tetragonal BaPrRu4Si2As2 [P4/mmm] was studied in DFT-r2SCAN (remark: 4f moments left out), where its net spin moment equals 0.00 μ_B/atom.
Within r2SCAN+U, tetragonal Al2WO6 [P42/mnm] is found to have a net spin moment of 0.00 μ_B/atom.
tetragonal BaHfTi5O3N5 [I4/mmm] was studied in DFT-r2SCAN, where its net spin moment equals 0.00 μ_B/atom.
Within DFT-r2SCAN, triclinic Ag11AlTcO4(PO4)3 [P1] is found to have a net spin moment of 0.00 μ_B/atom.